First-principles data

crystal, space group, system, theory, result
monoclinic aluminium niobate, -, "(0 1 0) facet, AlNbO4 termination above AlNbO4, from the bulk band edges", DFT-r2SCAN, ionization potential 7.3 eV
ordered zinc blende InGaAs2, -, "migration of the Hf interstitial, q=+2", DFT-r2SCAN, migration barrier (within the (0 0 1) plane) 1.11 eV; upper bound on the migration barrier (in all three dimensions) 1.41 eV
SrCaGa2N2, P4mm, "(100) surface, ending in half a plane of SrGaN over CaGaN", DFT-r2SCAN, outer atoms move out from slab middle (Sr) 0.00 Å; outer atoms move out from slab middle (Ga) -0.25 Å; outer atoms move out from slab middle (N) -0.45 Å
C2A (Ca2Al2O5), "Fmmm, orthorhombic", "Al vacancy (VAl), 8g site at (0.32, 0, 0)", r²SCAN with HSE06 band edges, emission width at 300 K (electron capture at charge -2) 0.75 eV